Simulation summary

## GaV3O9 (C2/c)
r²SCAN+U+rVV10 results
incompressibility: 43 GPa

## CoCuLa3 (P-1)
r2SCAN results
incompressibility: 38 GPa

## GeNi5P (P4/mmm)
r2SCAN results
incompressibility: 211 GPa

## LiY2AlO (P4/mmm)
r2SCAN results
incompressibility: 79 GPa

## Fe3GaMn (P2_1/m)
r2SCAN results
incompressibility: 132 GPa

## Zr3V3C (Fd-3m)
r2SCAN results
incompressibility: 109 GPa

## AlFe3Ho2 (R-3m)
r2SCAN results
incompressibility: 88 GPa

## Al4CaFe (Pmma)
r2SCAN results
incompressibility: 73 GPa

## La3Mn4Si4Y (P4mm)
r2SCAN results
incompressibility: 66 GPa

## TiV15O24 (P1)
r²SCAN+U results
incompressibility: 218 GPa

## Ir4Si5 (P2_1/m)
r2SCAN results
incompressibility: 218 GPa

## Ba2PdO3 (Immm)
r2SCAN results
incompressibility: 97 GPa

## CaRhZn3 (P4/nmm)
r2SCAN results
incompressibility: 66 GPa

## Al3Ir2Sr (P6/mmm)
r2SCAN results
incompressibility: 118 GPa

## I2SeTl4 (Pbam)
r²SCAN+rVV10 results
incompressibility: 16 GPa

## Fe13Ir3 (Pm-3m)
r2SCAN results
incompressibility: 211 GPa

## AsS2Sb2 (C2/m)
r²SCAN+rVV10 results
incompressibility: 34 GPa

## AgAs2Ga3Se2 (P-4m2)
r²SCAN+rVV10 results
incompressibility: 67 GPa

## Br2ORb4 (I4/mmm)
r²SCAN+rVV10 results
incompressibility: 17 GPa

## As2Fe4Zr (Pnnm)
r2SCAN results
incompressibility: 142 GPa

## Ba3In2O6 (I4/mmm)
r2SCAN results
incompressibility: 100 GPa

## Ba2O6SeSr (Fm-3m)
r²SCAN+rVV10 results
incompressibility: 121 GPa

## BPb2Rh6 (Fm-3m)
r2SCAN results
incompressibility: 201 GPa

## Ni4Zn (I4/m)
r2SCAN results
incompressibility: 196 GPa